First-principles data

According to HSE, the C_Al-Cl_O associate in alpha-Al2O3 (R-3c) (ground-state structure at each charge state q) (remark: not checked against measurements) has a lowest principal elastic dipole moment at charge 0 (positive sign: defect expands the lattice) of 14.5 eV, an intermediate eigenvalue of the elastic dipole tensor in charge state 0 (positive for lattice expansion) of 17.8 eV and a largest eigenvalue of the defect force-dipole tensor at charge 0 (positive when the defect expands the lattice) of 25.4 eV.

According to ωB97M-V/SMD//B3LYP-D4, HCl attack on a Ge(OGeH3)2(OH)-OGeH3 cluster representing GeO2 with Ge–O bond rupture in aqueous medium (extra explicit H2O: 3, etchant: 1 mol/L, preassociated, mechanism: associative) (remark: this method missed its lab check; the change with temperature is unreliable) has a free energy of activation ΔG_act (80 °C, max. rise from reactants or any prior minimum) of 33.2 kJ/mol and a log10 of the per-bond transition state theory rate in s⁻¹ at 80 °C with 1 M preformed etchant complex of 8.0.

At the DD-PBE0 on HSE06 geometries level, the S_P-S_P associate in zinc blende GaP (F-43m) (charge +1, spin 1/2, about C2v symmetry, nucleus: P with 4 Ga at 2.35 to 2.36 Å, 9.75 Å from the atom with the most spin, mean of 2 alike) (remark: this charge is never the stable one) shows a net unpaired spin inside the atomic Voronoi polyhedron of 0.007 electrons.

According to LDA, a parallel bilayer of GaSe-type AlS on PtS2 sliding from AbC AbbA to AbC BccB stacking (sites labeled bottom to top, uppercase for anions and lowercase for cations, strained to the same lattice parameter) (remark: not checked against measurements) has a peak interlayer shear stress (out of AbC AbbA stacking) of 456 MPa.

According to RPBE//rev-vdW-DF2, the reaction Rh(C2H4)2(acac)* → Rh(C2H4)2* + acac* on Rh(111) precovered with 10.2 Si per nm² (1.57 nm² cell, acac: acetylacetonate) (remark: the surface itself rearranges; a bond is so stretched that an adsorbate may be little more than its pieces; an adsorbed state may be short-lived; the saddle has no imaginary mode on a rigid slab; the top lies below the separated reactants or products) has an E_a from the adsorbed reactant of -0.07 eV.

At the r²SCAN+rVV10 level, the reaction AlCl3 → AlCl2* + Cl* (dissociative adsorption) on clean (110) surface of W (cell cross-section 1.13 nm² parallel to the surface) shows a ZPE correction to the activation barrier, relative to the adsorbed state of 0.00 eV, a ΔE_ZPE of the TS with respect to the separated reactants of 0.00 eV, a zero-point correction to E_ads before reaction of 0.01 eV and a zero-point vibrational contribution to the energy of reaction, with the separated reactants as the zero of energy and the product as the final state of 0.01 eV.

At the RPBE level, diffusion of the F interstitial or interstitialcy along the (11-21) twin boundary in WC-type TaN (remark: not checked against measurements) shows an E_segr vs the same defect in bulk TaN (<0 = bound) of -1.35 eV.

At the r²SCAN+rVV10 level, polar orthorhombic (Pca21) ZrO2 with Ca on 6.25% of the cation sites and compensating vacancies on 3.12% of the O sites ((111) film at 0% biaxial strain, one quasi-random Zr30Ca2O62 cell) (remark: the polar phase is strongly distorted) shows a density ρ of 5.778 g/cc and an ω_eff of the polar phonons of 259 cm-1.

According to r²SCAN, an As_O center in monoclinic ZrO2 (O site with 4 Zr ligands, mean bond length 2.21 Å, net spin moment 0 μB when the charge is +3 and 1 μB when it is +2, metastable geometry at charge +2) (remark: it has rearranged away from the named sites; one charge is never the lowest (negative U); this method missed its lab check) has a (3+/2+) thermodynamic transition level above the valence band edge of 3.62 eV and a (3+/2+) thermodynamic transition level below the conduction band edge of 0.53 eV.

At the one-shot HSE06 on r²SCAN+rVV10 orbitals and geometries level, a free-standing (101) film of 8 cation layers cut from polar orthorhombic (Pca21) HfO2 (polar axis c, with 1 × (O added as a peroxide) on each face per 36 Å² cell) (remark: this method missed its lab check; it may have no barrier to the lower form; only metastable; the k-mesh can miss a band edge) shows an IE from the bulk valence band edge (P⁺ face) of 6.90 eV.

At the r²SCAN+rVV10 level, calcium and tin co-doped zinc blende AlN, 25 at.% Ca and 25 at.% Sn on the cation sublattice (zero stress, one Al24Ca12Sn12N48 special quasirandom structure (SQS)) shows a Bader charge of Al (average) of 2.48 e, a Bader charge of Sn (average) of 1.94 e, a Bader charge of Ca (average) of 1.43 e and a Bader charge of N (average) of -2.08 e.

At the rev-vdW-DF2//r²SCAN+rVV10 level, the reaction HCl(g) → Cl(surface) + 1/2 H2(g) on initially bare GaAs(110), after adsorbing 13.3 Cl per nm² (1.35 nm² cell) (remark: r2SCAN+rVV10 missed its lab check on metals; a rebuilt layer, which a real surface needn't reach) shows a cumulative average reaction energy up to this coverage, starting from zero of -0.66 eV.

At the r²SCAN+rVV10 level, the reaction B-O + HCl → B-Cl + H-O of one molecule with one B-O bond in borosilicate glass (BSG) with 4 B atoms per 15 Si atoms (Si30B8O72 cell) (at one 1.36 Å bond picked as typical, with the attacked B bonded to 3 O, and the leaving O to 1 B and 1 Si at an angle of 149° to the bond, before the molecule comes) (remark: the glass is a bond-switching model) shows a Bader effective charge of the B being attacked of 2.44 e and a leaving O Bader charge of -1.63 e.

According to r²SCAN, an In atom (bonded to 7 O; 3.64 Å from the defect) at an O vacancy with one H 2.8 Å away (charge -1; as H on metal; the missing O was bonded to 2 In and 2 Ga; the metals nearest to the vacant site are In at 1.8 Å, Ga at 1.9 Å, In at 2.2 Å, Ga at 2.5 Å and Ga at 3.6 Å) in amorphous In-Ga oxide (In:Ga = 2:1) (remark: such values missed their lab check, which had only other elements; a learned potential made the glass; metals trap two of the electrons, and in HSE06 such forms are almost never as stable as charge +1; includes a lasting rearrangement of the glass) has a ¹¹⁵In quadrupolar coupling constant C_Q of -231 MHz and a quadrupole asymmetry parameter η of 0.56.

According to rev-vdW-DF2, the surface step Cu(dmap)2* → Cu(CH3N(CH3)CH2C(CH3)O)(dmap)* + H* on the Al-terminated θ-CuAl2(001) surface with a precoverage of 2.7 CH3CH(CH2)CH3 per nm² (1.83 nm² cell, dmap: 1-dimethylamino-2-propoxide) (remark: this method missed its lab check on clean surfaces' barriers; the surface itself rearranges; the layer rearranges into a higher form than its reference, and a lower one may exist; the search may have missed a lower arrangement of the layer) has an E_a from the adsorbed reactant of 1.31 eV.

According to rev-vdW-DF2, an ordered monolayer of the thiol C18H38S (R-SH → RS* + H*, R = octadecyl, H* on a surface anion) on bare tetragonal SrTiO3(001), SrO-ended (3-molecule cell, 4.95 molecules/nm²) (remark: not checked against measurements; protons moved, so the layer isn't quite the equation's product) has a monolayer formation energy per molecule from the uncoated substrate and the vapor (negative values favorable) of -2.59 eV and a reaction energy per unit area relative to the uncoated surface and gas-phase molecules (negative = favorable) of -12.8 eV/nm².